Formula & Functional & Remark & DC dielectric constant \\
\hline
amorphous Ge25In7Se68 & DFT (r2SCAN) & a learned potential made the glass & 9.65 \\
non-crystalline HfO2-Al2O3-TiO2 (22 mol% Al2O3 and 7.3 mol% TiO2, balance HfO2) & DFT (r2SCAN) & a learned potential made the glass & 15.2 \\
non-crystalline Te40S33Ge27 & DFT (r2SCAN) & a learned potential made the glass & 14.4 \\
non-crystalline Si0.44C0.28N0.28 (density 2.379 g/cm³) & DFT (r2SCAN) & a learned potential made the glass & 8.76 \\
non-crystalline HfO2-SrO (28 mol% SrO, balance HfO2) & DFT (r2SCAN) & a learned potential made the glass & 16.6 \\
non-crystalline Ta2O5-La2O3 (36 mol% La2O3, balance Ta2O5) & DFT (r2SCAN) & a learned potential made the glass & 20.7 \\
non-crystalline Se89S6Ge5 & DFT (r2SCAN) & a learned potential made the glass & 8.34 \\
non-crystalline SiO2-BaO-Al2O3-ZrO2 (23.9 mol% BaO, 17.4 mol% ZrO2 and 8.7 mol% Al2O3, balance SiO2) & DFT (r2SCAN) & a learned potential made the glass & 9.41 \\
non-crystalline SnO2-In2O3-Al2O3 (20.8 mol% In2O3 and 13.4 mol% Al2O3, balance SnO2) & DFT (r2SCAN) & a learned potential made the glass & 13.5 \\
non-crystalline Al2O3-BaO-HfO2 (36.5 mol% HfO2 and 25.8 mol% Al2O3, balance BaO) & DFT (r2SCAN) & a learned potential made the glass & 12.6 \\
non-crystalline SnO2-In2O3-Al2O3-SiO2 (21.5 mol% In2O3, 10.1 mol% SiO2 and 5.1 mol% Al2O3, balance SnO2) & DFT (r2SCAN) & a learned potential made the glass & 13.8 \\
amorphous Si52P26La12Ca10 oxide & DFT (r2SCAN) & a learned potential made the glass & 6.52 \\
non-crystalline Sn0.76Zr0.24O2 & DFT (r2SCAN) & a learned potential made the glass & 17.3 \\
non-crystalline Hf0.87Ti0.13O2 & DFT (r2SCAN) & a learned potential made the glass & 20.5 \\
non-crystalline In2O3-Al2O3-ZrO2 (26.5 mol% Al2O3 and 23 mol% ZrO2, balance In2O3) & DFT (r2SCAN) & a learned potential made the glass & 15.1 \\
non-crystalline Zn0.56In0.44O1.22 & DFT (r2SCAN) & a learned potential made the glass & 15.1 \\
non-crystalline Al0.54La0.46O1.29N0.14 & DFT (r2SCAN) & a learned potential made the glass & 16.7 \\
non-crystalline Hf0.61Zr0.2Si0.19O1.31N0.46 & DFT (r2SCAN) & a learned potential made the glass & 18.7 \\
amorphous Hf58Ta30Si12 oxide & DFT (r2SCAN) & a learned potential made the glass & 15.7 \\
non-crystalline Se54As27Si10Ge9 & DFT (r2SCAN) & a learned potential made the glass & 9.54 \\
amorphous Ti45Al42Hf13 oxide & DFT (r2SCAN) & a learned potential made the glass & 17.0 \\
amorphous Ga50Hf50 oxide & DFT (r2SCAN) & a learned potential made the glass & 14.4 \\
non-crystalline Zn0.73Sn0.27O1.27 & DFT (r2SCAN) & a learned potential made the glass & 14.4 \\
non-crystalline ZnO/Ta2O5-doped TiO2 (14.1 mol% ZnO and 8.1 mol% Ta2O5) & DFT (r2SCAN) & a learned potential made the glass & 29.1 \\